Calculated properties

ordered Cd0.75Hg0.25Te (P3m1) / PBE+D3(BJ) / calculated bandgap energy: 0.25 eV; vs measured: Cd0.75Hg0.25Te (alloy, F-43m): optical gap 1.15 eV (film, electrodeposited as x = 0.72, annealed at 300 C with Hg loss, optical absorption)
ordered Sn0.5Si0.5O2 (Pmn21) / MACE-MPA-0 (machine-learned potential) / atomic volume: 10.2 A^3/atom
TiCo (Pm-3m) / PBEsol (remark: doubtful) / atomic volume: 12.6 A^3/atom
ordered TiGa0.25Al0.75 (Pmmm), +1% biaxial strain in the (010) plane / MACE-MPA-0 (machine-learned potential) / atomic volume: 16.2 A^3/atom